Simulation summary

formula; symmetry; case; theory; computed min. direct gap [eV]
Ca2 N4 Sn1 Zr1; P2/m; under an applied pressure of 4 GPa; HISS; 2.877